Compound; Symmetry; Case; Method; Result
Fe2Co2Al3Si; P4mm; 2 + 2 superlattice; DFT (PBEsol); "density 6.358 g/cm³; mean distance to the nearest neighbour 2.401 Å; lattice constant a 2.802 Å; lattice constant c 11.26 Å; mean distance from Fe to its 8 nearest neighbours 2.425 Å; mean distance from Co to its 8 nearest neighbours 2.438 Å"
NbVCr₄; Pmma; 2/2 superlattice; r2SCAN meta-GGA; "density 7.503 g/cm³; mean distance to the nearest neighbour 2.497 Å; lattice constant a 4.798 Å; lattice constant b 4.783 Å; lattice constant c 6.785 Å; mean distance from Nb to its 16 nearest neighbours 2.859 Å"
Y₂FeAu; P4/mmm; -; DFT (PBEsol); "density 8.819 g/cm³; mean distance to the nearest neighbour 2.938 Å; lattice constant a 3.406 Å; lattice constant c 6.989 Å; mean distance from Au to its 14 nearest neighbours 3.219 Å"
LaSc₃As₂P₂; Cmmm; 1/1 superlattice; r2SCAN meta-GGA; "density 4.585 g/cm³; mean distance to the nearest neighbour 2.746 Å; lattice constant a 7.904 Å; lattice constant b 11.25 Å; lattice constant c 3.955 Å; mean distance from As to its 6 nearest neighbours 2.803 Å"
CuPdAu2Ni2Sn4; P3m1; 1 + 1 superlattice; r2SCAN meta-GGA; "density 10.67 g/cm³; mean distance to the nearest neighbour 2.642 Å; lattice constant a 4.358 Å; lattice constant c 10.94 Å; mean distance from Pd to its 11 nearest neighbours 2.799 Å; mean distance from Cu to its 11 nearest neighbours 2.754 Å"
CoAg2NiAl4; Pmmm; -; DFT (PBEsol); "density 6.693 g/cm³; mean distance to the nearest neighbour 2.543 Å; lattice constant a 2.872 Å; lattice constant b 5.761 Å; lattice constant c 6.617 Å; mean distance from Ag to its 14 nearest neighbours 2.891 Å"
NiPdAl; P4/nbm; 2/2 superlattice; r2SCAN meta-GGA; "density 7.904 g/cm³; mean distance to the nearest neighbour 2.446 Å; lattice constant a 5.610 Å; lattice constant c 10.26 Å; mean distance from Pd to its 15 nearest neighbours 2.897 Å; mean distance from Ni to its 15 nearest neighbours 2.802 Å"
ordered KBr₀.₅Cl₀.₅; P4/mmm; 3/3 superlattice; r2SCAN meta-GGA; "density 2.384 g/cm³; mean distance to the nearest neighbour 3.170 Å; lattice constant a 4.572 Å; lattice constant c 19.34 Å; mean distance from Br to its 6 nearest neighbours 3.257 Å; mean distance from Cl to its 6 nearest neighbours 3.204 Å"
NbMoAs₄; P2/m; 1/1 superlattice; r2SCAN meta-GGA; "density 7.684 g/cm³; mean distance to the nearest neighbour 2.581 Å; lattice constant a 7.784 Å; lattice constant b 3.376 Å; lattice constant c 8.670 Å; β of the conventional cell 112.0 °"
Ag₆InSn; Cmme; 2/2 superlattice; r2SCAN meta-GGA; "density 9.812 g/cm³; mean distance to the nearest neighbour 2.960 Å; lattice constant a 5.973 Å; lattice constant b 8.366 Å; lattice constant c 11.93 Å; mean distance from In to its 12 nearest neighbours 2.967 Å"
LaZrScSi; Amm2; 1 + 1 superlattice; r2SCAN meta-GGA; "density 5.041 g/cm³; mean distance to the nearest neighbour 2.980 Å; lattice constant a 4.419 Å; lattice constant b 4.395 Å; lattice constant c 20.57 Å; mean distance from Zr to its 10 nearest neighbours 3.107 Å"
ordered HgSn₀.₅Ge₀.₅AsP; P4̄; 2/2 superlattice; r2SCAN meta-GGA; "density 6.570 g/cm³; mean distance to the nearest neighbour 2.464 Å; lattice constant a 5.941 Å; lattice constant c 11.52 Å; mean distance from P to its 4 nearest neighbours 2.511 Å; mean distance from As to its 4 nearest neighbours 2.591 Å"
In₂NbVO₈; Amm2; 1/1 superlattice; r2SCAN meta-GGA; "density 4.893 g/cm³; mean distance to the nearest neighbour 1.831 Å; lattice constant a 6.660 Å; lattice constant b 5.908 Å; lattice constant c 8.651 Å; mean distance from V to its 4 nearest neighbours 1.729 Å"
Hf₂B; R3̄m; -; r2SCAN meta-GGA; "density 12.63 g/cm³; mean distance to the nearest neighbour 2.464 Å; lattice constant a 3.162 Å; lattice constant c 33.51 Å; mean distance from Hf to its 6 nearest neighbours 2.807 Å"
MgYCuAsP; P3m1; 2/2 superlattice; r2SCAN meta-GGA; "density 4.770 g/cm³; mean distance to the nearest neighbour 2.563 Å; lattice constant a 4.090 Å; lattice constant c 13.59 Å; mean distance from P to its 7 nearest neighbours 2.661 Å; mean distance from As to its 7 nearest neighbours 2.718 Å"
Mo4AlRuN2; P-6m2; 2 + 2 superlattice; r2SCAN meta-GGA; "density 8.892 g/cm³; mean distance to the nearest neighbour 2.310 Å; lattice constant a 2.821 Å; lattice constant c 29.26 Å; mean distance from Ru to its 12 nearest neighbours 2.780 Å; mean distance from Al to its 12 nearest neighbours 2.801 Å"
Ta₅VPdAu; Pmm2; 3/3 superlattice; r2SCAN meta-GGA; "density 15.35 g/cm³; mean distance to the nearest neighbour 2.631 Å; lattice constant a 5.165 Å; lattice constant b 15.49 Å; lattice constant c 5.106 Å; mean distance from Au to its 12 nearest neighbours 2.884 Å"
TaW₂; Fd3̄m; -; r2SCAN meta-GGA; "density 17.52 g/cm³; mean distance to the nearest neighbour 2.791 Å; lattice constant a 7.464 Å; mean distance from W to its 6 nearest neighbours 2.639 Å"
ScPtPdCd; I4̄m2; -; r2SCAN meta-GGA; "density 11.10 g/cm³; mean distance to the nearest neighbour 2.843 Å; lattice constant a 4.286 Å; lattice constant c 7.471 Å; mean distance from Cd to its 12 nearest neighbours 2.905 Å"
ordered Ti₀.₅Zr₀.₅TaGe; I4mm; -; r2SCAN meta-GGA; "density 9.987 g/cm³; mean distance to the nearest neighbour 2.723 Å; lattice constant a 3.838 Å; lattice constant c 14.59 Å; mean distance from Ti to its 5 nearest neighbours 2.761 Å"
ordered Fe₃Si₀.₅Ge₀.₅; Pm3̄; 1/1 superlattice; DFT (PBEsol); "density 7.997 g/cm³; mean distance to the nearest neighbour 2.297 Å; lattice constant a 4.489 Å; mean distance from Si to its 12 nearest neighbours 2.505 Å; mean distance from Ge to its 12 nearest neighbours 2.514 Å"
Hf4Ga2BC; R3m; 2 + 2 superlattice; r2SCAN meta-GGA; "density 10.79 g/cm³; mean distance to the nearest neighbour 2.460 Å; lattice constant a 3.312 Å; lattice constant c 85.13 Å; mean distance from C to its 6 nearest neighbours 2.279 Å; mean distance from B to its 6 nearest neighbours 2.315 Å"
MnFeCo₆Ga₄; Cmmm; 2/2 superlattice; DFT (PBEsol); "density 8.968 g/cm³; mean distance to the nearest neighbour 2.435 Å; lattice constant a 3.976 Å; lattice constant b 11.94 Å; lattice constant c 11.59 Å; mean distance from Mn to its 14 nearest neighbours 2.615 Å"
Nb₂AgRuIr₂Cu₂; Pmmm; 2/2 superlattice; r2SCAN meta-GGA; "density 12.83 g/cm³; mean distance to the nearest neighbour 2.651 Å; lattice constant a 3.662 Å; lattice constant b 4.089 Å; lattice constant c 15.67 Å; mean distance from Ru to its 12 nearest neighbours 2.755 Å"
ordered Ca₂Pt₂Zn₀.₅Cd₀.₅; Pmmm; 1/1 superlattice; r2SCAN meta-GGA; "density 8.589 g/cm³; mean distance to the nearest neighbour 2.787 Å; lattice constant a 4.341 Å; lattice constant b 5.781 Å; lattice constant c 8.616 Å; mean distance from Zn to its 4 nearest neighbours 2.637 Å"
Sr2Ni2Cu2SiGe; P3m1; 1 + 1 superlattice; r2SCAN meta-GGA; "density 5.597 g/cm³; mean distance to the nearest neighbour 2.539 Å; lattice constant a 4.103 Å; lattice constant c 10.59 Å; mean distance from Si to its 6 nearest neighbours 2.398 Å; mean distance from Ge to its 6 nearest neighbours 2.406 Å"
ordered AlSb₀.₅As₀.₅; Cmmm; 3/3 superlattice; HSE06 hybrid DFT; "density 3.824 g/cm³; mean distance to the nearest neighbour 2.523 Å; lattice constant a 10.08 Å; lattice constant b 10.24 Å; lattice constant c 12.65 Å; mean distance from As to its 4 nearest neighbours 2.488 Å"
BaSrCaSnO; Pmmm; 1/1 superlattice; r2SCAN meta-GGA; "density 4.784 g/cm³; mean distance to the nearest neighbour 2.775 Å; lattice constant a 4.985 Å; lattice constant b 5.237 Å; mean distance from Sr to its 2 nearest neighbours 2.619 Å; mean distance from Ca to its 2 nearest neighbours 2.493 Å"
FeCoZnSi; P4/mmm; 1/1 superlattice; DFT (PBEsol); "density 7.995 g/cm³; mean distance to the nearest neighbour 2.376 Å; lattice constant a 3.874 Å; lattice constant c 5.766 Å; mean distance from Fe to its 13 nearest neighbours 2.533 Å; mean distance from Co to its 13 nearest neighbours 2.531 Å"
LaAlTeSe; Pm; 1/1 superlattice; r2SCAN meta-GGA; "density 5.551 g/cm³; mean distance to the nearest neighbour 2.752 Å; lattice constant a 4.464 Å; lattice constant b 4.316 Å; lattice constant c 6.161 Å; β of the conventional cell 110.2 °"
nickel digermanide (NiGe₂); Fm3̄m; -; r2SCAN meta-GGA; "density 7.393 g/cm³; mean distance to the nearest neighbour 2.460 Å; lattice constant a 5.680 Å; mean distance from Ge to its 4 nearest neighbours 2.460 Å"
Zr₂Ti₂Ag; Cmme; 2/2 superlattice; r2SCAN meta-GGA; "density 6.537 g/cm³; mean distance to the nearest neighbour 2.865 Å; lattice constant a 4.369 Å; lattice constant b 20.26 Å; lattice constant c 8.862 Å; mean distance from Zr to its 12 nearest neighbours 3.114 Å"